Task: estimate the TM result for CaMn2C2 (Fddd).
Answer: magnetic moment 0.38 μB per atom

Task: estimate the DD-r2SCANH result for Fe_Si (site 2 of 3) in HP2-silicon(IV) sulfide (P2₁/c) (substitution level 1/12) (remark: doubtful: the run may have ended in a false, metastable or unconverged electronic or spin state).
Answer: calculated widest gap near the Fermi level 1.642 eV, calculated gap between filled and empty levels 1.642 eV, net spin moment of the cell 2 μB and largest spin moment on one atom 2.360 μB

Task: estimate the DFT-PBEsol result for MgSe₅Te₂Zn₆ (R3m).
Answer: calculated widest gap near the Fermi level 0.214 eV and calculated gap between filled and empty levels 0.214 eV

Q: What does PET-OMat-S+D3(BJ) (machine-learned potential) give for Sr2In4O7N (Pma2) (middle pair) (remark: doubtful: a label or description may not fit the structure that was computed)?
A: The interaction energy of the pair (negative for attraction) is -0.010 eV.

Q: What does DFT (r2SCAN) give for Sn_Ca in CaLa₂O₆Ru (P2₁/c) (substitution level 1/4)?
A: The net spin moment of the cell is 6 μB and the largest spin moment on one atom is 1.242 μB.

Task: estimate the TASK result for the Br₄Cl₂IrK₂ (001) surface (C2/m) (film thickness 11.7 Å).
Answer: density of states within about 0.2 eV of the Fermi level 0.581 states/eV per atom, spin polarisation near the Fermi level -97.45 % and largest spin moment on one atom 0.650 μB

Q: What does MS-PBEl give for the Ni₅Ti (010) surface (Cmmm) (film thickness 5.3 Å)?
A: The density of states within about 0.2 eV of the Fermi level is 1.134 states/eV per atom.

Task: estimate the vdW-DF-cx result for a neutral C interstitial in HfZrCSb (P-3m1) (32-atom cell).
Answer: density of states within about 0.4 eV of the Fermi level 0.440 states/eV per atom